Relaxed structures from a DFT study of interstitial Ru in YAl3N4 (Cm)

They can include metastable forms and reference structures, such as a clean host or a free molecule. Learned potentials proposed many of the starting structures, and made any amorphous part.

A periodic cell (Al27N36RuY9, charge +1, net moment 3 μB), relaxed in DD-RSH-CAM with forces of up to 0.17 eV/Å left:
73
Lattice="0 -9.8123 0 9.1326 0 5.0285 -8.6343 -4.9061 5.0669" pbc="T T T"
N 0.161 -8.152 1.227
N 0.159 -4.964 1.226
N 0.231 -1.652 1.302
N 2.772 -6.557 1.595
Al 1.809 -8.186 2.088
Al 1.807 -4.928 2.088
Al 1.876 -1.65 2.185
Al -1.315 -8.143 2.344
Al -1.315 -4.967 2.344
Al -1.266 -1.648 2.358
Al 4.485 -6.555 2.536
N 4.784 -1.651 3.225
N -1.279 -9.796 3.256
N -1.28 -3.313 3.256
N -1.182 -6.555 3.375
N 4.657 -8.198 3.476
N 4.657 -4.911 3.475
N 1.255 -8.201 3.922
N 1.255 -4.911 3.922
N 1.212 -11.463 3.987
N -4.487 -6.557 4.015
N -4.663 -9.78 4.063
N -4.663 -3.334 4.066
Al 0.281 -9.784 4.286
Al 0.28 -3.329 4.285
Al 6.373 -1.649 4.261
Al 6.294 -8.197 4.403
Al 0.421 -6.556 4.42
Al 6.293 -4.913 4.403
Al -5.406 -8.041 4.711
Al -5.404 -5.072 4.712
Al -5.33 -11.463 4.845
Y -2.63 -9.798 5.004
Y -2.629 -3.313 5.007
Y 3.158 -8.326 5.069
Y -2.572 -6.557 5.072
Y 3.158 -4.786 5.069
Ru 4.015 -1.649 5.08
Y 1.594 -11.464 6.242
N -0.252 -9.914 6.231
N -0.253 -3.196 6.23
N -2.903 -11.461 6.281
N 3.374 -6.557 6.309
N -2.628 -8.214 6.366
N 6.058 -8.165 6.432
N -2.629 -4.9 6.367
N 6.057 -4.947 6.432
N 3.475 -9.96 6.46
N 0.104 -6.555 6.501
N 3.478 -3.152 6.46
N 6.165 -1.65 6.481
N -5.831 -8.189 6.593
N -5.83 -4.926 6.595
Al -1.211 -11.46 7.029
Al 5.283 -9.839 7
Al 5.285 -3.273 7
Al -0.899 -8.249 7.066
Al 5.068 -6.556 7.088
Al -0.9 -4.861 7.066
Al -4.077 -8.219 7.509
Al 1.975 -6.556 7.502
Al -4.077 -4.893 7.512
Al 2.865 -9.753 8.12
Al 2.867 -3.357 8.121
N 2.195 -8.119 8.597
N 2.198 -4.992 8.598
N 2.253 -11.461 8.653
N -1.499 -11.46 8.9
N -1.377 -8.223 8.94
N -1.376 -4.886 8.94
Y 0.475 -11.464 9.936
Y 0.547 -8.185 10.046
Y 0.548 -4.932 10.047
